Calculated properties

## β-Ga2O3 (C2/m), Be on Ga's site next to Hf on Ga's site, charge +1, spin 1/2, on the Ga site with 4 O at a mean 1.84 Å and the Ga site with 6 O at a mean 2.00 Å, about C1 symmetry, nucleus: Ga with 4 O at 1.83 to 1.88 Å, 3.35 Å from the atom with the most spin
PBEsol on HSE06 geometries results
remark: the isotropic part lacks core polarization
isotropic ⁶⁹Ga hyperfine coupling a: -11.5 MHz
axial ⁶⁹Ga hyperfine coupling b (A∥ = a + 2b): 0.28 MHz

## zinc blende carborundum, Fe-for-Si substitution, 1 × 10^20 defects per cm^3, each with charge +2 and 2 unpaired electrons, no phonon scattering by free carriers
HSE06 (partly with r²SCAN force constants) + T-matrix and Boltzmann transport results
remark: the same calculation in r2SCAN missed its lab check on dopants that give free carriers; the defect's scattering is probably a little low; leaves out scattering by the defect's spin or reorientation; from a small supercell, whose images affect the defect strongly
mean phonon-defect scattering rate (2 THz): 0.24 ns⁻¹
mean phonon-defect scattering rate (3 THz): 1.4 ns⁻¹
mean phonon-defect scattering rate (4 THz): 5.9 ns⁻¹
mean phonon-defect scattering rate (6 THz): 180 ns⁻¹
mean phonon-defect scattering rate (8 THz): 120 ns⁻¹
mean phonon-defect scattering rate (12 THz): 94 ns⁻¹

## gaseous LaCl2(OtBu), name: (tert-butoxo)dichlorolanthanum
ωB97M-V//ωB97X-D3(BJ) results
remark: not checked against measurements
vertical ionization energy: 9.87 eV
adiabatic ionization energy: 9.03 eV
vertical electron affinity: 0.84 eV
adiabatic electron affinity: 0.94 eV
anion vertical detachment energy: 1.08 eV

## amorphous In-Ga oxide (In:Ga = 2:1), O atom (bonded to 1 In and 2 Ga; 3.82 Å from the defect) at an O vacancy (charge 0; the missing O was bonded to 1 In and 2 Ga; nearest metals Ga at 1.5 Å, In at 2.1 Å, Ga at 2.1 Å, In at 3.0 Å and In at 3.5 Å)
r²SCAN results
remark: not checked against measurements; a learned potential made the glass; with the core hole its sign may differ
initial-state O 1s binding-energy shift (relative to its element's mean in the defect-free film): 0.66 eV
initial-state O 1s binding-energy shift (relative to the same atom without the defect): 0.00 eV

## a-InGaO (In:Ga = 1:5), O atom (bonded to 3 Ga at 1.84 to 2.03 Å) (the lower in coupling of 2 such), non-defective cell, melt-quench realization 3
r²SCAN results
remark: such values missed their lab check; a learned potential made the glass
quadrupole coupling C_Q of ¹⁷O: 4.62 MHz
field-gradient asymmetry η: 0.09

## gas-phase abstraction pathway from SiH2I2 + CF3 to SiHI2 + CHF3
transition-state theory with Eckart tunneling on ωB97M-V//ωB97X-D3(BJ) results
log10 of the rate constant in cm³ molecule⁻¹ s⁻¹ (100 °C, high-pressure limit): -15.1
log10 of the rate constant in cm³ molecule⁻¹ s⁻¹ (200 °C, high-pressure limit): -14.8
log10 of the rate constant in cm³ molecule⁻¹ s⁻¹ (300 °C, high-pressure limit): -14.5
log10 of the rate constant in cm³ molecule⁻¹ s⁻¹ (400 °C, high-pressure limit): -14.3

## RuCp2 on bare Ti(0001), molecularly adsorbed at 0.84 per nm²
rev-vdW-DF2 results
remark: the same calculation in r2SCAN+rVV10 missed its lab check; the program warned about an electronic state; partly dissociated, with a bond stretched by over 18%
adsorption energy (negative if bound): -6.82 eV

## zinc blende Si0.5Ge0.5, complex formed by a vacant Si site and a Sn-for-Ge substitution, ordered alloy, ground-state structure in each charge state
HSE06 results
remark: not checked against measurements
relaxation volume (charge -2, Fermi level at the valence band top): -12.7 Å³
relaxation volume (charge -2, Fermi level at the conduction band bottom): -7.1 Å³
slope of the formation energy with tensile biaxial strain in the (001) plane (charge -2, Fermi level at the valence band top): 87 meV/%
slope of the formation energy with tensile strain under uniaxial stress along [110] (charge -2, Fermi level at the valence band top, minimum over orientations): -37 meV/%
slope of the formation energy with tensile strain under uniaxial stress along [110] (charge -2, Fermi level at the valence band top, maximum over orientations): 121 meV/%

## Al(CH3CH(CH2)CH3) adspecies on the (110) surface of Al/Ru-terminated RuAl
r²SCAN+rVV10//rev-vdW-DF2 results
remark: the same calculation in rev-vdW-DF2 missed its lab check; the slab's lower magnetic state isn't used
formation energy (against Al(s), CH4(g) and H2(g)): 1.02 eV

## β-trisilicon tetranitride, complex formed by an O-for-N substitution and a Hf-for-Si substitution, charge 0, spin 1/2, on the N site with 3 Si at a mean 1.73 Å, about Cs symmetry, nucleus: O with 2 Si at 1.70 Å and 1 Hf at 2.08 Å, part of the defect, 2.08 Å from the atom with the most spin
HSE06 results
remark: this charge is never the stable one
principal ¹⁷O hyperfine value (smallest in size): -1.35 MHz
principal ¹⁷O hyperfine value (middle in size): 5.18 MHz
principal ¹⁷O hyperfine value (largest in size): 5.23 MHz
core-polarization part of the isotropic ¹⁷O hyperfine coupling: 0.61 MHz

## outward H diffusion at TaSi2(10-12) (Si-terminated), H coverage 9.8 nm⁻² (10 per cell), least strongly bound atom, lowest-energy site at depth 2.15–4.3 Å → lowest-energy subsurface site at depth ≤ 2.15 Å, others stay on the surface
BEEF-vdW on rescaled rev-vdW-DF2 geometries results
remark: not checked against measurements; the saddle leads to a state with another adatom moved; not the effective barrier, as the route passes a lower minimum that would trap the atom
energy of the saddle point relative to the starting site (without zero-point energy): 0.55 eV

## amorphous InGaZnO4 with 6.9 OH per nm², band of the Ga-O stretch of O bonded to Ga and W (mixed with the W-O stretch of O bonded to Ga and W; one mode per cell) at the reacting site after the step O-H* + O-WF5* → (O)2WF4* + HF (earlier: WF6 binds at O-H and loses F as HF), 1.2 nm² cell
PBEsol results
remark: not checked against measurements; one small patch, and a learned potential made the glass; the product may have lower forms; rough, from few k-points
infrared intensity (per cell, summed over both in-plane directions): 75 km/mol

## α-cristobalite SiO2(101) with 4.9 single silanols per nm², band of the O-H stretch of hydrogen-bonded OH bonded to Hf and Si (one mode per cell) at the reacting site before the step O-HfCl3* + HCOOH → O-HfCl2(O2CH)* + HCl (earlier: HfCl4 binds at O-H and loses Cl as HCl), 1.6 nm² cell
r²SCAN+rVV10 results
remark: such values missed their lab check in r2SCAN+rVV10; rough for a hydrogen-bonded group
anharmonic wavenumber (Morse estimate): 3326 cm-1

## H_O in a-SnZnO (Sn:Zn = 1:2), averaged over sites
r²SCAN results
remark: a learned potential made the glass; not checked against measurements; the RPA puts such levels lower in energy; some of its traps are shallow in r2SCAN, and may ionise in a larger cell
transition level below conduction band (+1/-1): -0.71 eV
transition level below conduction band (+1/-1, after any downhill hop at each charge): -0.82 eV

## a single Ga adatom on monolayer MoSe2
rev-vdW-DF2 results
remark: the same calculation in r2SCAN+rVV10 missed its lab check on barriers
hopping diffusion barrier in the easiest direction: 0.133 eV

## B4 zinc(II) oxide, complex formed by an In-for-Zn substitution and an Ag-for-Zn substitution, charge state 0
r²SCAN results
Bader charge of Zn (one atom 4.0 Å from the defect's centre): 1.28 e
Bader charge of Zn (mean over 3 atoms 4.2 Å from the defect's centre): 1.27 e
Bader charge of Zn (mean over 2 atoms 4.6 Å from the defect's centre): 1.27 e
Bader charge of O (one atom 4.6 Å from the defect's centre): -1.28 e

## a-GaZnO (Ga:Zn = 1:5), Zn atom (bonded to 4 O; 3.95 Å from the defect) at an O vacancy (charge +2; the missing O was bonded to 1 Ga and 2 Zn; nearest metals Zn at 2.2 Å, Zn at 2.3 Å, Ga at 2.7 Å, Ga at 3.1 Å and Zn at 3.3 Å)
HSE06 on r²SCAN geometries results
remark: such values missed their lab check; a learned potential made the glass; includes a lasting rearrangement of the glass
quadrupole coupling C_Q of ⁶⁷Zn: -27.5 MHz

## C4OsSc3 (#71)
PBEsol results
remark: not checked against measurements; the lattice has imaginary phonons at 295 K in one or more functionals
Fermi surface area summed over both spins: 18.2 Å⁻²
mean Fermi velocity: 4.35 ×10⁵ m/s
density of states at the Fermi level: 0.321 states/(eV atom)

## cubic gallium(III) arsenide, W-for-Ga substitution, charge +1, spin 1, about Td symmetry, nucleus: As with 4 Ga at 2.45 to 2.46 Å, 6.18 Å from the atom with the most spin, mean of 12 alike
PBEsol on HSE06 geometries results
remark: the isotropic part lacks core polarization; in a test radical the isotropic part was over 25% off the all-electron value
isotropic ⁷⁵As hyperfine coupling a: 4.07 MHz
axial ⁷⁵As hyperfine coupling b (A∥ = a + 2b): 0.59 MHz

## amorphous mixed oxide of indium, gallium and zinc in the atomic proportions 5:1:3, O atom (bonded to 2 In and 1 Zn; to 2 In and 2 Zn without the defect; 2.77 Å from the defect) at interstitial H (charge +1; as a hydroxyl; nearest metals Zn at 2.4 Å, Zn at 2.5 Å, Zn at 2.5 Å, In at 2.6 Å and In at 2.7 Å)
HSE06 on r²SCAN geometries results
remark: such values missed their lab check; a learned potential made the glass; the structure isn't a minimum in HSE06; includes a lasting rearrangement of the glass
quadrupole coupling C_Q of ¹⁷O: 4.54 MHz

## Si(100)-2×1 fully covered by Br-Si-Si-Br dimers, one impact of a neutral 50 eV Ar atom, incident at 75° from the normal, on a line that passes 1.18 Å from Br 2.1 Å above the top and 0.66 Å from Br 2.1 Å above the top, slab at 0 K, at the moment of the greatest force on the projectile
PBEsol on r²SCAN geometries results
remark: not checked against measurements; one trajectory, not a mean
potential energy (relative to the slab at rest and the projectile far away): 7.56 eV

## reaction Ni(CH2CHCH2)(Cp)* + H* → Ni(CH2CHCH2)* + CpH* on Ni/Si-terminated NiSi(010) (axes b < a < c)
rev-vdW-DF2 results
remark: the saddle is only one stage's, and another may be higher; DFT didn't follow the whole path
Ni-C distance in the transition state (breaking bond): 3.14 Å
C-H distance in the transition state (forming bond): 1.13 Å
magnitude of the transition state's imaginary frequency (rigid slab): 23 cm-1
net Bader charge on the adsorbate in the transition state: -1.44 e
zero-point correction to the forward barrier: 0.08 eV

## amorphous Ta2O5 with 4.7 OH per nm², Zr atom (in C9H24N3Zr; bonded to 3 N, and to 2 O of the surface) of the adsorbed product of the step O-H* + Zr(NEtMe)4 → O-Zr(NEtMe)3* + HNEtMe, coverage 0.79 per nm²
r²SCAN+rVV10 results
remark: one small patch, and a learned potential made the glass; the surface is metastable, as it has a lower form; the product may have lower forms
shortest bond length Zr-N: 2.03 Å
longest bond length Zr-N: 2.13 Å
shortest bond length Zr-O (to the surface): 2.11 Å
longest bond length Zr-O (to the surface): 2.35 Å
height above the adsorbate-free surface's top heavy atom: 0.4 Å

## baddeleyite-type hafnium dioxide, complex formed by a Cu interstitial and a Zr-for-Hf substitution, charge 0, spin 1/2, about C1 symmetry, nucleus: Cu with 3 O at 1.95 to 2.19 Å, 1 Zr at 2.55 Å and 3 Hf at 2.63 to 2.74 Å, part of the defect, 2.55 Å from the atom with the most spin
HSE06 results
remark: transition-metal guests' couplings missed their lab check; this charge is never the stable one
principal ⁶³Cu hyperfine value (smallest in size): 1768 MHz
principal ⁶³Cu hyperfine value (middle in size): 1817 MHz
principal ⁶³Cu hyperfine value (largest in size): 1918 MHz
core-polarization part of the isotropic ⁶³Cu hyperfine coupling: 7.02 MHz

## step CH3CH2I* → CH2CH2I* + H* on DMBD-precovered Ru(0001) (1.3 DMBD/nm²), 1.59 nm² cell, dmbd: 2,3-dimethylbutadiene
RPBE//rev-vdW-DF2 results
remark: any barrier to entering the layer is left out; a reactant or product has no intact minimum; further bonds break past the saddle
energy of the transition state relative to the gas-phase reactant: -0.06 eV

## TiN(111), with a full layer of O in the places of the next N, and H on one O in three, loss peak (mostly the O-H stretch of OH bonded to three Ti) in the infrared difference spectrum (after less before, reacting groups only, field normal to the surface, 20 cm-1 line width) of the step O-H* + SiMe3(NMe2) → O-SiMe3* + HNMe2, 0.9 nm² cell
r²SCAN+rVV10 results
remark: not checked against measurements; an idealized termination; the product may have lower forms
infrared intensity lost (per cell, as that of one line of the same height): 44 km/mol

## amorphous In-Ga-Zn oxide (In:Ga:Zn = 4:2:3), Zn atom (bonded to 4 O; 2.89 Å from the defect) at an O vacancy with one H 3.4 Å away (charge -1; as H on metal; the missing O was bonded to 1 In, 1 Ga and 2 Zn; the metals nearest to the vacant site are In at 1.4 Å, In at 2.1 Å, In at 2.1 Å, Zn at 3.0 Å and Ga at 3.4 Å)
r²SCAN results
remark: not checked against measurements; a learned potential made the glass; metals trap two of the electrons, and in HSE06 such forms are almost never as stable as charge +1; without the cell's charged background, about 0.2 eV higher per unit of positive charge; with the core hole its sign may differ
initial-state Zn 1s binding-energy shift (relative to its element's mean in the defect-free film): 0.11 eV
initial-state Zn 1s binding-energy shift (relative to the same atom without the defect): -0.24 eV

## the aqueous cleavage of the Sc-N bond of ScCl2(H2O)-NHSc(OH)2(H2O) (a cluster model of ScN) by HF, 3 further explicit waters, etchant at 1 mol/L, a path on which the metal first binds the new group
ωB97M-V/SMD//B3LYP-D4 results
remark: this method missed its lab check; the metal has fewer neighbors than in many solids, so may react far more easily than its film; the metal may hold too few waters; ωB97M-V's barriers on metals are below measured ones; forms with a further bridge, which can be much lower, were left out
gas-phase electronic part of the Gibbs energy barrier at 25 °C: 120.4 kJ/mol
continuum solvation part of the Gibbs energy barrier at 25 °C: -51.5 kJ/mol
zero-point part of the Gibbs energy barrier at 25 °C: -4.9 kJ/mol
thermal enthalpy part of the Gibbs energy barrier at 25 °C: -6.3 kJ/mol
entropic (-TΔS) part of the Gibbs energy barrier at 25 °C: 14.2 kJ/mol

## the reaction Ta(CH3O)4* → Ta(CH3O)3* + CH3O* on N-terminated ε-TaN(10-11)
harmonic transition-state theory on optB88-vdW//rev-vdW-DF2 results
remark: the same calculation in rev-vdW-DF2 missed its lab check on barriers
log10 of the forward rate constant in s⁻¹ (200 °C): 7.5
log10 of the forward rate constant in s⁻¹ (300 °C): 8.7
log10 of the forward rate constant in s⁻¹ (400 °C): 9.5
log10 of the backward rate constant in s⁻¹ (300 °C, per site at unit coverages): 5.2

## reaction Cu(P(CH3)3)(Cp)* → Cu(cyclo[CCHCHCHCH])(P(CH3)3)* + H* on Al-terminated θ-CuAl2(001) precovered with 3.3 (Cp) per nm², in-plane cell area 1.83 nm²
optB88-vdW//rev-vdW-DF2 results
remark: the same calculation in rev-vdW-DF2 missed its lab check on clean surfaces' barriers; the surface itself rearranges; the layer rearranges into a higher form than its reference, and a lower one may exist; the search may have missed a lower arrangement of the layer
activation barrier from the adsorbed reactant: 0.94 eV

## a free-standing (-111) film of 6 cation layers cut from monoclinic (P21/c) ZrO2, bare, doped with 1 Zn for Zr and 1 O vacancy per 44 Å² cell, dopants in the outermost cation layer
one-shot HSE06 on r²SCAN+rVV10 orbitals and geometries results
remark: not checked against measurements
solution energy (taking up wurtzite ZnO and giving off monoclinic ZrO2): 0.331 eV per Zn

## one H2S molecule on a free-standing h-BN sheet one atomic layer thick with a hole made by removing 16 atoms in four pyrene-fused rings, its 10 edge atoms each bearing a single H, relaxed defect has inequivalent sides, one taken as the top
HSE06-D3(BJ) on r²SCAN+rVV10 geometries results
remark: r2SCAN+rVV10 missed its lab check on the few such cases measured
adsorption energy (in its physisorption well on the upper side, negative if bound): -0.310 eV